| Formula | Space group | Case | Theory | Remark | Result | experimental value |
|---|---|---|---|---|---|---|
| intermetallic Li4AgCu | #38 | - | HISS | - | atomic volume 16.0 Å³ per atom | - |
| ordered Rb0.5K0.5ZnP | #164 | (11-20) face, 6.1 Å film | HSE06 hybrid DFT | - | surface energy per unit area 0.51 J/m2 | - |
| BrF2Na | #194 | - | DFT (PBEsol) | - | computed largest energy gap near the Fermi level 1.502 eV; computed HOMO-LUMO energy gap ΔE_HL 1.502 eV | - |
| intermetallic TiRhCu | #107 | - | BLYP | - | mean density of states in a window of roughly ±0.2 eV centred on E_F 0.492 states/eV per atom; ⟨v_F⟩ 2.948 10⁵ m/s | - |
| sodium selenide NaSe | #194 | (11-20) face, 7.0 Å film | HSE06 hybrid DFT | - | computed direct gap E_g,dir 1.686 eV | - |
| Hf3GaO | Cmcm | - | SOGGA | - | atomic volume 15.8 Å³ per atom | - |
| Ba3ScZr2O9 | P-3m1 | Sr substituting for Ba (site 2 of 2), 1 in 6 | DFT (PBEsol) | - | substitution energy E_sub 0.22 eV | - |
| In2AlNAs2 | P3m1 | (11-20) surface, 7.9 Å film | HSEsol | - | CBM depth below vacuum 4.38 eV | - |
| yttrium germanide YGe | #62 | (100) face, 7.9 Å film | SevenNet-l3i5 (machine-learned potential) | - | surface energy per unit area 1.15 J/m2 | - |
| intermetallic LaTiIr2Ga | #119 | (100) face, 6.1 Å film | PET-OMat-S (machine-learned potential) | - | surface energy per unit area 1.34 J/m2 | - |
| V3W3Ge2 | R32 | - | DFT (PBEsol) | - | lowest optical phonon frequency at Γ (imaginary shown as negative) 129.0 cm-1 | - |
| HfTi3Mn3Ir | Pmmm | - | r2SCAN meta-GGA | doubtful | polycrystalline Poisson's ratio ν (Hill average) 0.286; longitudinal sound speed in the polycrystalline material 5.118 km/s; aggregate shear-wave velocity V_S 2.804 km/s; θ_D from elastic constants 383.4 K | - |
| AuCu3-type YTl3 | Pm-3m | (111) surface, 5.4 Å film | HSE06 hybrid DFT | - | computed band gap 0.00 eV | bulk YTl3 (L1_2, Pm-3m): band gap 0 eV (a metal, no gap) |
| AgGeS2Se | #12 | 2D sheet, 2 layers | r²SCAN+D3(BJ) | - | electron work function 5.71 eV | - |
| MoNbS8TaZr | #25 | - | rVV10 | - | compression modulus 50 GPa | - |
| intermetallic Sc4HfRu | #123 | (110) face, 9.0 Å film | MS-B86bl | - | mean density of states in a window of roughly ±0.2 eV centred on E_F 1.185 states/eV per atom | - |